At the HSE06+BSE level, Ba2ZrSnO6 (Fm-3m) shows a n at 589 nm including e–h interaction of 2.157.
At the G0W0+BSE level, Sr3Ga3Ge2SbO14 (P321) shows a n at 589 nm including e–h interaction of 1.853.
According to HSE06+BSE, Mg$_2$SeTe (#122) (under biaxial strain of -1.2% in the (001) plane) has a n at 589 nm including e–h interaction of 2.568.
At the HSE06+BSE level, Mg$_3$CdO$_4$ (#65) shows a n at 589 nm including e–h interaction of 1.971.
According to HSE06+BSE, MgO has a n at 589 nm including e–h interaction of 1.847. As measured, MgO (Fm-3m) has a refractive index of 1.736 (mean index).
According to G0W0+BSE, SrBi$_2$ZrO$_6$ (#146) (4 GPa) has a n at 589 nm including e–h interaction of 2.532.
According to HSE06+BSE, BiAsO$_4$ (#88) (under biaxial strain of -1.5% in the (110) plane) has a n at 589 nm including e–h interaction of 2.433. Measurements on unstrained BiAsO4 (β, I41/a) find a refractive index of 2.2 (at 589 nm, only one index listed).
At the G0W0+BSE level, H4GeNCl3 (R3) (at 1 GPa) shows a n at 589 nm including e–h interaction of 2.009.
At the HSE06+BSE level, tetragonal H$_4$NI shows a n at 589 nm including e–h interaction of 2.003. In experiments on H4NI (cubic, Fm-3m), the refractive index is 1.7031 (at 589 nm, 298 K).
According to G0W0+BSE, Zn$_3$SSe$_2$ (#119) (under biaxial strain of +0.8% in the (001) plane) has a n at 589 nm including e–h interaction of 2.748.
At the HSE06+BSE level, ScGaAlN$_3$ (#44) (uniaxial strain ∥ [010]: +1.5%) shows a n at 589 nm including e–h interaction of 2.740.
At the HSE06+BSE level, AlN (P42/mnm) (+2% biaxial strain in the (110) plane) shows a n at 589 nm including e–h interaction of 2.185. Experiment gives unstrained AlN (P63mc) a refractive index of 2.15 (infrared).
According to HSE06+BSE, BaO (#194) has a n at 589 nm including e–h interaction of 2.086. Experimentally, BaO (Fm-3m) has a refractive index of 1.98 (at 589 nm, made by fusion).
According to HSE06+BSE, BaSr$_2$CaO$_4$ (#65) (-2.4% (001) biaxial strain, out-of-plane dimension fixed) has a n at 589 nm including e–h interaction of 2.103.
At the HSE06+BSE level, HfGeO4 (Cmmm) shows a n at 589 nm including e–h interaction of 2.089.
According to G0W0+BSE, LiCuAl$_2$S$_4$ (#82) has a n at 589 nm including e–h interaction of 2.416.
According to HSE06+BSE, Sr$_2$SnO$_4$ (#64) (10 GPa) has a n at 589 nm including e–h interaction of 2.013.
According to HSE06+BSE, zinc-blende BN (+3.6% uniaxial deformation along [111], cell otherwise fixed) has a n at 589 nm including e–h interaction of 2.254. As measured, unstrained BN (zincblende, F-43m) has a refractive index of 2.117 (visible range).
At the HSE06+BSE level, CdZn$_4$O$_5$ (#139) (lattice fixed to that of MgZn$_4$O$_5$) shows a n at 589 nm including e–h interaction of 2.210.
At the HSE06+BSE level, LiGaSe$_2$ (#122) shows a n at 589 nm including e–h interaction of 2.689.
At the HSE06+BSE level, wurtzite BeTe (under biaxial strain of +2.4% in the (0001) plane) shows a n at 589 nm including e–h interaction of 2.954. In experiments on unstrained BeTe (F-43m), the refractive index is 2.65 (at 589 nm).
According to G0W0+BSE, B3 BeS (under biaxial strain of -1.5% in the (111) plane) has a n at 589 nm including e–h interaction of 2.426.
According to G0W0+BSE, chalcopyrite MgSiN$_2$ (#122) has a n at 589 nm including e–h interaction of 2.102.
According to HSE06+BSE, Rb2CaThO4 (P2/m) (+3.6% biaxial strain in the (010) plane) has a n at 589 nm including e–h interaction of 1.963.
At the HSE06+BSE level, Mg$_2$BeS$_3$ (#9) shows a n at 589 nm including e–h interaction of 2.276.
According to HSE06+BSE, tetragonal SiS$_2$ has a n at 589 nm including e–h interaction of 2.502.
According to G0W0+BSE, wurtzite BeSe ([1$\bar{1}$00]–[11$\bar{2}$0] shear strain: +1.5%) has a n at 589 nm including e–h interaction of 2.587.
According to HSE06+BSE, CaMgS$_2$ (#123) (under biaxial strain of +2.4% in the (001) plane) has a n at 589 nm including e–h interaction of 2.573.
According to HSE06+BSE, SrInGaSe4 (I222) has a n at 589 nm including e–h interaction of 2.809.
At the HSE06+BSE level, CdBeSSe (#31) (under biaxial strain of +2.4% in the (001) plane) shows a n at 589 nm including e–h interaction of 2.702.
According to HSE06+BSE, spinel CdAl$_2$O$_4$ has a n at 589 nm including e–h interaction of 1.953.
At the HSE06+BSE level, Ba$_2$MgF$_6$ (#139) (under biaxial strain of +1.5% in the (001) plane) shows a n at 589 nm including e–h interaction of 1.619.